First-principles data

Calculations on tetragonal manganese mononitride (+0.8% biaxial strain parallel to (001)) with optPBE-vdW yield a density of electronic states g(E) within roughly 0.4 eV on either side of the Fermi level of 0.481 states/eV per atom, a maximum spin magnetic moment on a single atom of 3.121 Bohr magnetons, a ΔE vs. the undeformed cell of 1.858 meV per atom and an avg. in-plane stress (+ = tension) of 3.444 GPa. As measured, unstrained MnN (θ, tetragonally distorted rocksalt, I4/mmm) has an ordered moment of 3.3 μB (for Mn, 298 K, neutron powder diffraction).